First-principles data

[r2SCAN+rVV10 with HSE06 band edges] Cmc21 MoP2(010) on P42/mnm ZnF2(110) (remark: this method failed a lab check: a barrier's change between two metals on one substrate): n-SBH = 1.61 eV, p-SBH = 4.55 eV
[r2SCAN] CaNi2P2 [I4/mmm]: adhesion work on the Cu(111) surface (r2SCAN meta-GGA) = 1.62 J m⁻², r²SCAN-calculated excess energy per unit area of the interface with Cu(111) = 0.92 J m⁻², wetting ratio with the copper (111) surface calculated using the r²SCAN meta-GGA = 0.515
[r2SCAN+rVV10] Im-3m Nb(110) on P63/mmc NbSe2(0001), fit 2: W_sep = 2.48 J m⁻², minimum distance across the interface d_min = 2.58 Å, contact potential = -1.10 eV
[a dielectric-dependent hybrid + spin-orbit coupling] β-Al1.5In0.25Ga0.25O3/β-Al0.5Ga1.5O3 on β-Al0.5Ga1.5O3(010): ΔE_c (β-Al0.5Ga1.5O3 relative to β-Al1.5In0.25Ga0.25O3) = -0.479 eV, computed band gap of β-Al1.5In0.25Ga0.25O3 = 6.30 eV, computed band gap of β-Al0.5Ga1.5O3 = 5.58 eV
[r2SCAN+rVV10] body-centered cubic Nb(110)/orthorhombic KO(111) interface, fit 3: minimum distance across the interface d_min = 3.50 Å, interfacial dipole = 2.60 eV
[r2SCAN+rVV10 with HSE06 band edges] monolayer WSe2 contacted by Bi(0001) (remark: this method failed a lab check: a barrier's change between two contacts, against spectra): n-SBH = 0.439 eV, p-SBH = 1.31 eV
[r2SCAN+rVV10] hexagonal SrCuAs(11-20)/tetragonal Rb2HgO2(110) interface, fit 2: W_sep = 0.695 J m⁻², minimum distance across the interface d_min = 2.03 Å, interfacial dipole = 1.43 eV
[HSE06 + spin-orbit coupling] interface of GaAs with GaP0.6875As0.3125 on GaAs(001): ΔE_c (GaP0.6875As0.3125 relative to GaAs) = 0.176 eV, ΔE_v (GaAs relative to GaP0.6875As0.3125) = 0.176 eV, computed band gap of GaAs = 1.30 eV, computed band gap of GaP0.6875As0.3125 = 1.66 eV
[r2SCAN+rVV10] titanium telluride Ti5Te4 [No. 87]: r2SCAN+rVV10 work of adhesion W_ad with Zn(0001) = 0.69 J m⁻²
[r2SCAN+rVV10] trigonal SrMg2Sb2(0001)/cubic BaSnO3(100) interface, fit 2: W_sep = 1.99 J m⁻², minimum distance across the interface d_min = 2.02 Å, interfacial dipole = 0.304 eV
[r2SCAN] ZrSb [P213]: volume = 22.8 A^3/atom
[r2SCAN+rVV10] orthorhombic YCuS2(100)/tetragonal MgH2(110) interface: W_sep = 1.03 J m⁻², minimum distance across the interface d_min = 2.29 Å, interfacial dipole = 0.373 eV